Computed values

We ran r²SCAN+rVV10 on tin(II) oxide (space group Pmc2₁, no. 26) (remark: without LO-TO splitting) and found that its highest optical phonon frequency at Γ is 558 1/cm.

When caesium tellurite (space group P3̄, no. 147) is calculated with DFT-r2SCAN, the magnetic moment is 0.0 μB/atom.

When silver monoiodide (space group Fm3̄m, no. 225) is calculated with DFT-r2SCAN, the ε_inf is 6.45, the frequency of the softest optical mode at the Brillouin-zone center is 58 1/cm, the highest zone-centre vibrational frequency including the LO shift is 96 1/cm and the in-phase vibration frequency of Ag and its periodic replicas is 54 1/cm. When AgI (zinc blende, F-43m) is measured, the electronic permittivity is 4.72.

We ran DFT-r2SCAN on Al3Ge (space group P63/mmc) and found that its magnetic moment is 0.0 μB/atom.

When La2Pt2I (space group P63/mmc) is calculated with r²SCAN+rVV10, the average volume per atom is 29 Å³ per atom.

When Zr₅BeSn₃ (space group P6₃/mcm, no. 193) is calculated with PBEsol, Reuss's bound at 300 K, the PBEsol-calculated K_Reuss at 300 K is 115.4 GPa.

When CdAlSbTe (space group Cc, no. 9) is calculated with DFT-HSE06, the calculated band gap E_g is 1.8 eV.

We ran PBEsol with the coupling to phonons on CaMg₂Au (space group Cmcm, no. 63) and found that its Sommerfeld constant γ is 5.75 mJ/(mol K²).